Computed values

compound	symmetry	system	theory	remark	IP [eV]
Ba5P4	Cmce	(001) surface, ending in 2 Ba over P, from the bulk band edges	HSE06	-	2.1
magnesium chromite	Fd-3m, #227	(100)-oriented surface, half a plane of Cr termination above 2 O, from the bulk band edges	r²SCAN+U	-	6.8
Cr2Al4O9	P-3c1, #165	(0001)-oriented surface, Al termination above 3 O, from the bulk band edges	r²SCAN+U	-	6.0
GdCsS2	R-3m, #166	(10-11)-oriented surface, half a plane of Cs termination above S, from the bulk band edges	HSE06	-	4.6
RuSi2	Cmce	(100) surface, ending in Ru over 4 Si, from the bulk band edges	r²SCAN	-	4.2
FeBa3N3	P6_3/m, #176	(0001)-oriented surface, FeBa3N3 termination above FeBa3N3, from the bulk band edges	HSE06	-	2.0
lanthanum zinc titanate	P2_1/c, #14	(10-1)-oriented surface, O termination above O and O, from the bulk band edges	r²SCAN	-	5.8
PZO	Amm2, #38	(100)-oriented surface, ZrO2 termination above PbO, from the bulk band edges	HSE06	-	5.2
AuSc3O6	P-1	(110) surface, ending in O over O and O, from the bulk band edges	HSE06	-	7.5
barium cuprate	Cmcm, #63	(110)-oriented surface, Ba termination above O, from the bulk band edges	r²SCAN	-	2.7
cubic perovskite SZO	-	(210)-oriented surface, half a plane of SrO termination above ZrO2, from the bulk band edges	HSE06	-	5.4
Ba2TbNbO6	I4/m	(110) surface, ending in O over TbNbO2, from the bulk band edges	r²SCAN	4f levels left out	5.7
zinc tetracyanoplatinate	P4_2/mcm, #132	(100)-oriented surface, half a plane of Zn termination above 2 N, from the bulk band edges	r²SCAN	-	7.9
cobalt hydroxychloride	C2/m, #12	(110)-oriented surface, half a plane of Co termination above H, from the bulk band edges	HSE06	-	7.1
AlCoLa3S7	P6_3, #173	(10-10)-oriented surface, S termination above 2 Co, from the bulk band edges	r²SCAN	-	6.2
InTeS	P2_1/c, #14	(010)-oriented surface, InTe termination above 2 S, from the bulk band edges	HSE06	-	5.0
Cd4Te3S	Pmn2_1, #31	(110)-oriented surface, CdS termination above CdTe, from the bulk band edges	HSE06	-	5.8
β-rhenium tetrachloride	-	(010)-oriented surface, 2 Cl termination above 2 Cl, from the bulk band edges	r²SCAN+rVV10	-	6.8
Ga2AlSb3	I-4m2	(100) surface, ending in Ga2AlSb3 over Ga2AlSb3, from the bulk band edges	r²SCAN+rVV10	-	4.8
GaLi3Cs2O4	Ibam, #72	(001)-oriented surface, half a plane of Cs termination above 2 O, from the bulk band edges	HSE06	-	3.0
PdS2O8	C2/m, #12	(110)-oriented surface, O termination above O and S, from the bulk band edges	r²SCAN+rVV10	-	8.8
Ti3Zn2O8	C2/m, #12	(111)-oriented surface, O termination above O and Ti, from the bulk band edges	r²SCAN	-	7.4
orthorhombic bismuth(III) selenide	-	(101)-oriented surface, Se termination above Se, from the bulk band edges	HSE06	-	6.2
MgZnSn2As4	I-4	(110) surface, ending in As over MgSn, from the bulk band edges	HSE06	-	5.2